With rev-vdW-DF2, we obtain for the (10-10) surface of Ag3In (P-3m1) (10.4 Å film) a work function Φ of 4.4 eV.
Calculations on the (10-10) surface of TiVC2 (R-3m) (5.2 Å film) with r2SCAN meta-GGA yield a work function Φ of 4.1 eV.
With DFT (PBE), we obtain for the (100) surface of orthorhombic Cr1 Cu1 F4 (Cmmm, orthorhombic) (6.8 Å film) a work function Φ of 5.7 eV.
With DFT-LDA, we obtain for the (101̄0) surface of trigonal Mo1 W2 (P3̄m1, trigonal) (15.4 Å film) a work function Φ of 4.6 eV.
Calculations on the (110) surface of B2 ScRu (Pm-3m) (4.5 Å film) with DFT (PBE) yield a work function Φ of 3.8 eV.
Calculations on the (112̄0) surface of rhombohedral Hf3 N2 (R3m, rhombohedral) (9.6 Å film) with DFT (PBE) yield a work function Φ of 3.5 eV.
Calculations on the (100) surface of tetragonal Co2 Si2 Zr1 (I4/mmm, tetragonal) (7.4 Å film) with DFT (PBE) yield a work function Φ of 4.3 eV.
Calculations on a nanosheet of Mo1 Te2 with DFT (PBE) yield a work function Φ of 4.4 eV.